formula  case  theory  remark  gain in integrated IR intensity per cell, taken as that of one line of matching height [km/mol]
α-cristobalite SiO2(101) surface with 4.9 single silanol groups per nm²  gain peak (mostly the O-H stretch of hydrogen-bonded OH bonded to Si; the higher in wavenumber of 2 such) in the infrared difference spectrum (after less before, reacting groups only, field normal to the surface, 20 cm-1 line width) of the step O-MoCl4* + H2O → O-MoCl3(OH)* + HCl (earlier: MoCl5 binds at O-H and loses Cl as HCl), 1.6 nm² cell  r2SCAN+rVV10  not checked against measurements; the product may have lower forms  110
hydroxylated wurtzite ZnO(0001) (5.6 bridging OH/nm²)  gain peak (mostly the O-H stretch of weakly hydrogen-bonded OH bonded to three Zn) in the infrared difference spectrum (after less before, reacting groups only, field normal to the surface, 20 cm-1 line width) of the step O-H* + MoO2Cl2 → O-MoO2Cl* + HCl, 1.1 nm² cell  r2SCAN+rVV10  not checked against measurements; the slab has an unscreened polarization field; the product may have lower forms  9.1
H/Si(100)-(2×1) at 1 ML coverage (one H on each dimerized Si)  gain peak (mostly the rock of CH3 bonded to N; the higher in wavenumber of 2 such) in the infrared difference spectrum (after less before, reacting groups only, field normal to the surface, 20 cm-1 line width) of the step Si-H* + Hf(NEtMe)4 → Si-NEtMe* + HfH(NEtMe)3, 1.2 nm² cell  r2SCAN+rVV10  not checked against measurements; the product may have lower forms  4.9